Simulation summary

rutile tin dioxide (#136), at 12 GPa
functional: DFT-LDA
theoretical smallest direct gap: 1.452 eV
measured: SnO2 (rutile, P42/mnm) at ambient pressure: band gap 3.5 eV

ordered AlP0.75As0.25 (#115)
functional: PET-MAD-S 1.6 (machine-learned potential)
elastic constant C44: 60.03 GPa
Poisson's ratio (Hill average): 0.250
Vickers hardness (empirical estimate): 6.905 GPa
longitudinal speed of sound in a polycrystal: 7.111 km/s
transverse speed of sound in a polycrystal: 4.106 km/s
elastic Debye temperature: 491.1 K

AgCuIrRu (#99)
functional: r²SCAN
theoretical band gap: 0.0 eV

ZnSiN2 (R3m)
functional: r2SCAN+D4
volume: 10 Å³/atom